DFT results

crystal  space group  system  theory  calculated energy band gap [eV]
InAlTe3  P21/c  -  HSE06  1.43
Pd4Ni2Ge2Si  Amm2  (010) facet, d_slab = 16.3 Å  HSE06  0.00